Computed values

MACE-MPA-0 (machine-learned potential) run on SbPO4 (P21/m) (remark: doubtful) finished: volume = 15.0 Å³ per atom